Calculated properties

## polar o-HfO2 co-doped with cation-site Sc (3.12%) and anion-site H (1.56%), fully relaxed Hf31ScO63H supercell, one special quasi-random structure
r2SCAN+rVV10 results
effective number of nearest neighbors of H: 3.0
mean bond distance of H to its bonded neighbours: 2.173 angstrom